* Ba2Ga2AlSi (#115): PBEsol density of states within about 0.4 eV of the Fermi level 0.468 states/eV per atom, highest zone-centre vibration of the computed cell 264.2 cm⁻¹, energy of mixing from BaGaAl and BaGaSi in the P4/nmm structure 12.51 meV/atom
* MgMnAl (Pmmm): r2SCAN density of states within about 0.4 eV of the Fermi level 0.541 states/eV per atom, spin polarisation near the Fermi level -37.07 %, largest spin moment on one atom 3.473 μB
* La6As2Se3S (C2): r2SCAN density of states within about 0.4 eV of the Fermi level 0.479 states/eV per atom
* PbSiGe4 (#9): AM05 density of states within about 0.4 eV of the Fermi level 0.056 states/eV per atom
* W2ZnO4 (#227), -0.75% (111) biaxial strain: HSE06 density of states within about 0.4 eV of the Fermi level 0.291 states/eV per atom, energy relative to the unstrained cell 0.485 meV/atom, mean in-plane stress, positive in tension -0.975 GPa
* Pd3FeAg2 (P4/mmm): HSE06 density of states within about 0.4 eV of the Fermi level 0.308 states/eV per atom, spin polarisation near the Fermi level -29.76 %, largest spin moment on one atom 3.743 μB
* CoPt3Si8 (#221): r2SCAN density of states within about 0.4 eV of the Fermi level 0.164 states/eV per atom, highest zone-centre vibration of the computed cell 433.4 cm⁻¹, energy of mixing from CoSi2 and PtSi2 in the Fm-3m structure -14.66 meV/atom
* SrPb5Si2Cl4 (#12): r2SCAN density of states within about 0.4 eV of the Fermi level 0.165 states/eV per atom, highest zone-centre vibration of the computed cell 311.6 cm⁻¹
* YSc2InP (#123): HSE06 density of states within about 0.4 eV of the Fermi level 0.383 states/eV per atom, highest zone-centre vibration of the computed cell 493.7 cm⁻¹
* Zr2FeZn3 (#166): PBEsol density of states within about 0.4 eV of the Fermi level 0.921 states/eV per atom, largest spin moment on one atom 1.729 μB
* Ti3Nb2AlRu6 (C2/m): HSE06 density of states within about 0.4 eV of the Fermi level 0.223 states/eV per atom, highest zone-centre vibration of the computed cell 334.3 cm⁻¹, energy of mixing from TiNbRu2 and TiAlRu2 in the P4/mmm structure -96.47 meV/atom
* Y3Au2In (#123): optB86b-vdW density of states within about 0.4 eV of the Fermi level 0.729 states/eV per atom
* YMnFeSi2 (#119): HSE06 density of states within about 0.4 eV of the Fermi level 0.269 states/eV per atom, spin polarisation near the Fermi level -28.01 %, largest spin moment on one atom 3.915 μB
* ordered Zr0.5Ti0.5Te3 (#6): LDA (VWN) density of states within about 0.4 eV of the Fermi level 0.345 states/eV per atom
* NbRh2Zn (#69): LDA density of states within about 0.4 eV of the Fermi level 0.409 states/eV per atom
* IrO2 (Pa-3): r2SCAN density of states within about 0.4 eV of the Fermi level 0.621 states/eV per atom, shear modulus (Hill average) 153.2 GPa, Young's modulus (Hill average) 397.3 GPa, elastic constant C11 498.2 GPa, elastic constant C12 239.0 GPa, elastic constant C44 171.4 GPa
* TiRe3S5Te3 (#156): GAM density of states within about 0.4 eV of the Fermi level 0.832 states/eV per atom
* Nb3Se (#223): HSE06 density of states within about 0.4 eV of the Fermi level 0.443 states/eV per atom, shear modulus (Hill average) 86.77 GPa, Young's modulus (Hill average) 224.5 GPa, elastic constant C11 295.6 GPa, elastic constant C12 124.0 GPa, elastic constant C44 87.43 GPa
* CaMg2PdPt (#63): N12 density of states within about 0.4 eV of the Fermi level 0.366 states/eV per atom, energy of mixing from CaMg2Pt2 and CaMg2Pd2 in the I4/mmm structure -1.439 meV/atom
* Fe3CoS4 (#121): rVV10 density of states within about 0.4 eV of the Fermi level 0.479 states/eV per atom, shear modulus (Hill average) 32.08 GPa, Young's modulus (Hill average) 80.43 GPa, highest zone-centre vibration of the computed cell 414.1 cm⁻¹, energy of mixing from FeS and CoS in the P4/nmm structure -32.29 meV/atom, Poisson's ratio (Hill average) 0.253
* MnGaSn (#107), +1% (001) biaxial strain: r2SCAN density of states within about 0.4 eV of the Fermi level 0.524 states/eV per atom, highest zone-centre vibration of the computed cell 174.9 cm⁻¹, largest spin moment on one atom 3.955 μB
* SrAg5 (#216): WC density of states within about 0.4 eV of the Fermi level 0.445 states/eV per atom
* ordered MgMnSi0.75Ge0.25 (#107), +1% strain applied along the [110] axis: PBEsol (remark: not the ground state) density of states within about 0.4 eV of the Fermi level 0.550 states/eV per atom, spin polarisation near the Fermi level -11.10 %, largest spin moment on one atom 1.803 μB, energy relative to the unstrained cell 0.497 meV/atom, uniaxial stress, positive in tension 1.067 GPa
* Pt4In7Sn (#215): r2SCAN (remark: doubtful) density of states within about 0.4 eV of the Fermi level 0.372 states/eV per atom, energy of mixing from PtSn2 and PtIn2 in the Fm-3m structure -5.660 meV/atom